formula & space group & case & method & remark & result \\
\hline
hexagonal Zr$_2$Fe$_3$Si & P6$_3$/mmc & (0001)-oriented surface & r2SCAN & - & surface energy 2.48 J/m² \\
Nd2GeO5 & P21/c & - & r2SCAN & 4f moments left out & net magnetic moment 0.00 μB per atom \\